r2SCAN gives tantalum dioxide in Pa$\bar{3}$ a density of states within about 0.4 eV of the Fermi level of 0.714 states/eV per atom.